Computed values

HSE06 on r2SCAN geometries run on InGaZnO₄ quenched into the amorphous state at 3 K ps⁻¹, Zn atom (bonded to 4 O; 2.88 Å from the defect) at an O vacancy holding one H (charge +1; as H on metal; the missing O was bonded to 2 In, 1 Ga and 1 Zn; nearest metals Ga at 1.6 Å, Zn at 2.0 Å, In at 2.2 Å, In at 2.6 Å and Zn at 3.3 Å) (remark: such values missed their lab check; a learned potential made the glass) finished: ⁶⁷Zn quadrupolar coupling constant C_Q = 17.0 MHz